## Cl-terminated Si(111) (one Cl per surface Si atom), recoil ejection of SiCl from the surface, kick 25° from the outward normal at a random open azimuth to the group SiCl as a whole, which has 3 Si-Si bonds to the surface and whose Si lies 2.06 Å below the highest atom, 1.15 nm² cell at 0 K
r2SCAN results
mean length of its Si-Si bonds to the surface (before the kick): 2.35 Å
Si-Cl bond length within the group (before the kick): 2.06 Å
initial net Bader charge of the group: 0.04 e